DFT results

| Formula | Space group | Case | Theory | Remark | Result | measured |
|---|---|---|---|---|---|---|
| Sc2Cu4AlGa5 | Cmmm | - | DFT-PBEsol | - | bulk modulus K 110 GPa | - |
| (11-20)-oriented CuNiBa2 surface | R3m, no. 160 | 6.4 Å thick film | DFT-r2SCAN | - | surface energy 0.5 J/m² | - |
| In3Te | R-3m, no. 166 | neutral H interstitial, supercell size: 28 atoms | DFT-HSE06 | - | N(E) within ~0.4 eV of E_F 0.347 states/eV per atom | - |
| Zn5MgTe6 | P3m1, no. 156 | substitutional Sb impurity at the Te site (site 5 of 6), 1 out of 18 | DFT-HSE06 | doubtful | theoretical maximum gap around the Fermi energy 1.903 eV; cell spin magnetic moment 0.000 μB; highest spin magnetic moment among all atomic sites 0.000 μB | - |
| AgMgBaGe2 | I-4m2, no. 119 | - | DFT-r2SCAN | - | N(E) within ~0.4 eV of E_F 0.262 states/eV per atom | - |
| PtPdNi2 | R-3m | - | DFT-PBEsol | - | cell length a 2.667 angstrom; lattice constant c 25.08 angstrom; calculated density 13.51 g/cc; mean nearest-neighbor separation 2.592 angstrom; minimum interatomic distance 2.588 angstrom | - |
| tetragonal indium monotelluride | - | substitutional vanadium impurity at the In site (4-fold site), 1 out of 16 | DFT-r2SCAN | - | cell spin magnetic moment 2 μB; highest spin magnetic moment among all atomic sites 2.128 μB | - |
| (110)-oriented AuPdYMg surface | F-43m, no. 216 | 9.6 Å thick film | r2SCAN+SOC | - | N(E) within ~0.2 eV of E_F 0.574 states/eV per atom | - |
| (11-20)-oriented TaWVC3 surface | P3m1, no. 156 | 9.2 Å thick film | DFT-HSE06 | - | N(E) within ~0.2 eV of E_F 0.231 states/eV per atom | - |
| TiZr2N | Immm, no. 71 | - | r2SCAN+SOC | - | N(E) within ~0.2 eV of E_F 0.655 states/eV per atom; ⟨v_F⟩ 3.129 10⁵ m/s | - |
| ScZnSn | Pnma | neutral Zn-on-Sn antisite, 24-atom cell | DFT (LDA) | - | N(E) within ~0.4 eV of E_F 0.559 states/eV per atom | - |
| Mo3Ta4 | R3m, no. 160 | - | BEEF-vdW | doubtful: it includes the strain energy of another functional's geometry | formation enthalpy -0.1 eV per atom | - |
| cesium nickel tribromide (CsNiBr3) | P63/mmc, no. 194 | - | DFT (LDA) | - | highest spin magnetic moment among all atomic sites 1.321 μB | - |
| GaZnPd2Sr | I-4m2, no. 119 | neutral O interstitial, 25-atom cell, chemical potentials of the pure elements | OFR2 | doubtful: it includes the strain energy of another functional's geometry | defect formation enthalpy ΔH_f -2.5 eV | - |
| WSnS2Se2 | Cm | sheet, 3 layers | DFT-HSE06 | doubtful | workfunction 6.0 eV | - |
| Zn8S2TeSe5 | Pm | - | DFT-HSE06 | doubtful: it includes the strain energy of another functional's geometry | mixing energy relative to Zn4STe3 and Zn4SSe3 in the R3m structure 8.826 meV atom⁻¹ | - |
| BiPd9Ca2 | P4/mmm, no. 123 | neutral Pd monovacancy (site 2 of 4), supercell size: 24 atoms | DFT-r2SCAN | - | mean outward relaxation of the nearest neighbours around the defect -0.022 angstrom; largest displacement of a host atom 0.160 angstrom | - |
| Ga2Co2Y | I4/mmm, no. 139 | - | DFT (LDA) | - | N(E) within ~0.2 eV of E_F 0.594 states/eV per atom | - |
| 3R delafossite CuYO2 | - | substitutional Si impurity at the O site, 3.12% Si doping | DD-r2SCANH | - | theoretical maximum gap around the Fermi energy 2.662 eV; theoretical HOMO-LUMO gap 2.662 eV; cell spin magnetic moment 2 μB; highest spin magnetic moment among all atomic sites 0.375 μB | undoped CuYO2 (phase not stated): optical gap 3.5 eV |
| (110)-oriented Zn4Ag3Co surface | P4/mmm, no. 123 | 4.0 Å thick film | PBEsol+DMFT | - | largest screened d-shell local moment in the paramagnetic phase 0.923 μB; maximum instantaneous local moment of a d shell 1.521 μB; quasiparticle mass enhancement 2.478 | - |
| ReNaF6 | Fm-3m, no. 225 | substitutional Mo impurity at the Re site, 1 out of 4 | DFT-HSE06 | - | cell spin magnetic moment 7 μB; highest spin magnetic moment among all atomic sites 1.719 μB | - |
| (110)-oriented BiAu2Mg surface | P4/mmm, no. 123 | 9.7 Å thick film | BEEF-vdW | doubtful: it includes the strain energy of another functional's geometry | surface energy 0.6 J/m² | - |
| cubic hafnium pyrovanadate | Pa-3, no. 205 | substitutional Ag impurity at the vanadium site, 1 out of 8 | DFT-HSE06 | - | average nearest-neighbor distance at the 4-coordinate dopant site 1.954 angstrom; volume change per atom -3.199 % | - |
| Cd8Se5Te3 | Pm | Sb substituting for Se (site 1 of 5), 1 in 10 | N12 | doubtful: it includes the strain energy of another functional's geometry | substitution energy E_sub 2.1 eV | - |